a 5-layer stack of WS2 in AbA BaB AcA CbC BcB stacking, sites lettered from the bottom, anions in capitals
functional: rev-vdW-DF2 with spin-orbit coupling
remark: not checked against measurements
valence band maximum at the Γ point with respect to the top-surface vacuum level: -5.401 eV
share of the VBM partial charge density in layer 1 from the bottom: 1 %
share of the VBM partial charge density in layer 2 from the bottom: 11 %
share of the VBM partial charge density in layer 3 from the bottom: 34 %
share of the VBM partial charge density in layer 4 from the bottom: 42 %
share of the VBM partial charge density in layer 5 from the bottom: 12 %